Formula	System	Method	Enthalpy of mixing from the two-dimensional end members MgFeClBr3 and MgFeClI3 of the same structure type [meV/atom]
Br1 Cl2 Fe2 I5 Mg2	ultrathin sheet	MACE-MPA-0 (machine-learned potential)	-4.827